Calculated properties

InGaAs₂ [P4̄m2, tetragonal], neutral antisite indium on the gallium sublattice, 32-atom supercell, elemental reference states; HSE (remark: doubtful: it includes the strain energy of another functional's geometry); defect formation energy: 0.22 eV
TaW₃S₂Se₆ [Pm, monoclinic], neutral antisite selenium on the tungsten sublattice (site 2 of 3), 24-atom supercell, elemental reference states; rVV10; defect formation energy: 3.38 eV
La₂Pt₃IrSn₄ [C222, orthorhombic], neutral vacancy on the lanthanum sublattice, 30-atom supercell, elemental reference states; r²SCAN+SOC (remark: doubtful: it includes the strain energy of another functional's geometry); defect formation energy: 4.31 eV
In₃Ga₂N₅ [Cm, monoclinic], neutral nitrogen self-interstitial, 30-atom supercell, elemental reference states; LDA (remark: doubtful: it includes the strain energy of another functional's geometry); defect formation energy: 2.44 eV